Simulation summary

Task: estimate the BEEF-vdW result for ZrPtNi3Pd (R3m).
Answer: density of states N(E) averaged over approximately EF ± 0.4 eV 1.046 states/eV per atom

Q: What does MGGAC give for Sn₃Bi₂Sb₆ (R3m)?
A: The density of states N(E) averaged over approximately EF ± 0.4 eV is 0.324 states/eV per atom.

Task: estimate the PBEsol result for Ag12CuIn3 (P4/mmm) (+2.4% uniaxial strain along [110]).
Answer: density of states N(E) averaged over approximately EF ± 0.4 eV 0.279 states/eV per atom and σ_uniaxial (tensile > 0) 1.847 GPa

Q: What does optB88-vdW give for dimanganese nitride (Pbcn) (in the ferromagnetic phase)?
A: The density of states N(E) averaged over approximately EF ± 0.4 eV is 0.962 states/eV per atom, the spin polarization ratio near the Fermi energy is 8.35 % and the largest on-site spin moment is 1.779 μ_B.
As measured, Mn2N (orthorhombic, Pbcn) has an ordered moment of 1.6 μB (for Mn, 120 K).

Task: estimate the LDA result for Co₃MnHf₂ (P6₃/mmc) (remark: not the ground state).
Answer: density of states N(E) averaged over approximately EF ± 0.4 eV 1.157 states/eV per atom and largest on-site spin moment 0.000 μ_B

Q: What does r2SCAN give for Ta₂Mg₄O₉ (P3)?
A: The density of states N(E) averaged over approximately EF ± 0.4 eV is 0.377 states/eV per atom.

Task: estimate the TASK result for TaPd₃TeSe₇ (Pm) (keeping the Pt₃TaTeSe₇ lattice).
Answer: density of states N(E) averaged over approximately EF ± 0.4 eV 0.392 states/eV per atom

Task: estimate the r2SCAN result for Ti₂WS₂Se₂Te₂ (P3m1).
Answer: density of states N(E) averaged over approximately EF ± 0.4 eV 0.464 states/eV per atom

Q: What does AM05 give for RhTa (Pmma)?
A: The density of states N(E) averaged over approximately EF ± 0.4 eV is 0.824 states/eV per atom.

Q: What does PBEsol give for In₂AuAg₇Sb (Cm)?
A: The density of states N(E) averaged over approximately EF ± 0.4 eV is 0.297 states/eV per atom.

Q: What does r2SCAN+rVV10 give for Sn3Si5C8 (P3m1)?
A: The density of states N(E) averaged over approximately EF ± 0.4 eV is 0.179 states/eV per atom.

Q: What does PBEsol give for Ni₁₂V₂Si₇ (P3̄) (keeping the Hf₂Ni₁₂Si₇ lattice)?
A: The density of states N(E) averaged over approximately EF ± 0.4 eV is 0.647 states/eV per atom, the spin polarization ratio near the Fermi energy is 7.47 % and the largest on-site spin moment is 1.729 μ_B.

Q: What does TM give for PbZnY (P6₃/mmc)?
A: The density of states N(E) averaged over approximately EF ± 0.4 eV is 0.206 states/eV per atom.

Q: What does LDA give for InNbF₃ (Pm3̄m) (remark: doubtful: a missing or small moment may come from starting with too little spin, or none)?
A: The density of states N(E) averaged over approximately EF ± 0.4 eV is 1.025 states/eV per atom.

Q: What does r2SCAN give for Pt2Al (Pnma) (+2.4% biaxial strain in the (010) plane, other dimensions held)?
A: The density of states N(E) averaged over approximately EF ± 0.4 eV is 0.360 states/eV per atom, the E(ε) − E(0) is 23.46 meV atom⁻¹ and the average in-plane stress (σxx + σyy)/2 (tensile > 0) is 9.925 GPa.

Q: What does EV93 give for uranous silicate (I4₁/amd) (remark: doubtful)?
A: The density of states N(E) averaged over approximately EF ± 0.4 eV is 0.628 states/eV per atom and the spin polarization ratio near the Fermi energy is 99.36 %.

Task: estimate the MVS result for BiZr₂Y₂Sb (Cmmm).
Answer: density of states N(E) averaged over approximately EF ± 0.4 eV 0.879 states/eV per atom

Task: estimate the OFR2 result for Al₄Rh₅Ti₃ (Pmm2).
Answer: density of states N(E) averaged over approximately EF ± 0.4 eV 0.566 states/eV per atom

Task: estimate the r2SCAN result for CoMnV₆ (Cmmm) (under biaxial strain of -0.75% in the (010) plane).
Answer: density of states N(E) averaged over approximately EF ± 0.4 eV 0.833 states/eV per atom, E(ε) − E(0) 1.949 meV atom⁻¹ and average in-plane stress (σxx + σyy)/2 (tensile > 0) -3.465 GPa

Q: What does v2-sregTM give for HfZrTi2Ni4Si4 (Cm) (+2.4% uniaxial strain along [100])?
A: The density of states N(E) averaged over approximately EF ± 0.4 eV is 0.647 states/eV per atom.

Q: What does vdW-DF2 give for 4Hb-tantalum(IV) selenide (P6₃/mmc) (uniaxial ε_[112̄0] = -2.4%, ε⊥ = 0)?
A: The density of states N(E) averaged over approximately EF ± 0.4 eV is 0.567 states/eV per atom.

Q: What does HSE06 give for Al₆In₂N₄Sb₃As (Cm) (keeping the Ga₂Al₆N₄Sb₃As lattice)?
A: The density of states N(E) averaged over approximately EF ± 0.4 eV is 0.172 states/eV per atom.

Task: estimate the PBEsol result for Ni6Pd2Sn3Sb (Pmm2) (+1% uniaxial strain along [001], other dimensions held).
Answer: density of states N(E) averaged over approximately EF ± 0.4 eV 0.659 states/eV per atom, E(ε) − E(0) 1.115 meV atom⁻¹ and σ_uniaxial (tensile > 0) 2.192 GPa

Q: What does r2SCAN+SOC give for AlIr₆Cd₅ (Immm)?
A: The density of states N(E) averaged over approximately EF ± 0.4 eV is 0.747 states/eV per atom.

Task: estimate the r2SCAN result for Re3TiS4Te4 (R3m).
Answer: density of states N(E) averaged over approximately EF ± 0.4 eV 0.448 states/eV per atom

Q: What does PBEsol give for InSn₂AgTe₄ (Cmmm)?
A: The density of states N(E) averaged over approximately EF ± 0.4 eV is 0.347 states/eV per atom and the energy per atom referenced to the P2/m atomic arrangement is 1.421 meV atom⁻¹.

Q: What does PBEsol give for Ge7Si4C3 (R3m) (+2.4% biaxial strain in the (0001) plane, other dimensions held)?
A: The density of states N(E) averaged over approximately EF ± 0.4 eV is 0.100 states/eV per atom, the E(ε) − E(0) is 12.18 meV atom⁻¹ and the average in-plane stress (σxx + σyy)/2 (tensile > 0) is 4.685 GPa.

Task: estimate the PBEsol result for La₅BaS₈ (I4̄).
Answer: density of states N(E) averaged over approximately EF ± 0.4 eV 0.575 states/eV per atom, GH 38.71 GPa, Young's modulus E in the Hill approximation 99.49 GPa, C11 136.5 GPa, C12 47.89 GPa and C13 45.50 GPa

Q: What does optB86b-vdW give for W₄TaZrHf₂Si₄ (Amm2)?
A: The density of states N(E) averaged over approximately EF ± 0.4 eV is 0.664 states/eV per atom.

Task: estimate the mTASK result for MoMgN₂ (P6̄m2).
Answer: density of states N(E) averaged over approximately EF ± 0.4 eV 0.334 states/eV per atom

Q: What does r2SCAN give for Pt₄Cr (P1̄) (under biaxial strain of -1.2% in the (100) plane)?
A: The density of states N(E) averaged over approximately EF ± 0.4 eV is 1.104 states/eV per atom and the largest on-site spin moment is 3.054 μ_B.

Task: estimate the BLYP result for Cu₂SrO₃ (Pmmn) (uniaxial ε_[001] = -3%, ε⊥ = 0).
Answer: density of states N(E) averaged over approximately EF ± 0.4 eV 0.336 states/eV per atom, E(ε) − E(0) 4.151 meV atom⁻¹ and σ_uniaxial (tensile > 0) -3.168 GPa